Simulation summary

We ran r2SCAN molecular dynamics on a recoiling As atom in InGaAs2 (CuAu-ordered zinc blende structure, bonded to 2 Ga and 2 In, 144-atom cell at 0 K, kicked about 3° off [1-11], 5° from pointing at a bonded neighbour, on a line that passes 0.2 Å from the Ga atom 2.5 Å ahead, one trajectory after a recoil of 9.95 eV) and found that its E_kin of the PKA at 61.89 fs is 1.04 eV, its E_kin of the PKA at 90.39 fs is 0.77 eV, its E_kin of the PKA at 137.12 fs is 0.17 eV, its E_kin of the PKA at 204.62 fs is 0.05 eV, its E_kin of the PKA at 302.12 fs is 0.09 eV and its E_kin of the PKA at 452.12 fs is 0.07 eV.
We ran r2SCAN molecular dynamics on a recoiling Hf atom in HfO2 (monoclinic baddeleyite structure, axes a < b < c, β = 99°, bonded to 7 O, 192-atom cell at 0 K, kicked about 3° off the line of one of its bonds, towards that neighbour, 3° from pointing at a bonded neighbour, 112° from the c axis, on a line that passes 0.2 Å from the O atom 2.0 Å ahead, one trajectory after a recoil of 51.4 eV) and found that its E_kin of the PKA at 92.81 fs is 0.63 eV, its E_kin of the PKA at 139.21 fs is 0.44 eV, its E_kin of the PKA at 206.61 fs is 0.23 eV, its E_kin of the PKA at 311.6 fs is 0.50 eV, its E_kin of the PKA at 465.35 fs is 0.50 eV and its E_kin of the PKA at 694.09 fs is 0.01 eV.